compound	space group	case	method	IP [eV]	observed
indium gallium oxide InGaO3	R-3	(10-11) facet, terminated by O over Ga, from the bulk band edges	r²SCAN	8.19	-
lanthanum copper oxide La2CuO4	Cmce	(001) facet, terminated by a half-occupied layer of O over O, from the bulk band edges	HSE	5.58	-
B6P(01-12) surface	R-3m	terminated by B over 2 B, from the bulk band edges	HSE	6.44	-
lanthanum molybdenum oxide La7Mo7O30	R-3	(10-10) facet, terminated by 2 O (out of 5 O) over 2 O (out of 3 O), La (out of LaO), LaO, Mo, Mo (out of MoO), O, O (out of MoO), O (out of LaO), O, O (out of 3 O), 2 O, 3 O (out of 5 O) and LaMo, from the bulk band edges	r2SCAN+U	5.09	-
24R-SiC(11-20) surface	-	terminated by SiC over SiC, from the bulk band edges	HSE	6.51	SiC (phase not stated): ionisation energy = 6.46 eV (p-type; sum of electron affinity and band gap)
LaSb5O12(10-14) surface	R-3m	terminated by a half-occupied layer of Sb over SbO, from the bulk band edges	HSE	7.38	-
CaSc2S4	Pnma	(001) surface, ending in S over CaS, from the bulk band edges	r²SCAN	5.95	-
G-type La2Si2O7(10-2) surface	-	terminated by La over 2 O, from the bulk band edges	r²SCAN	5.16	-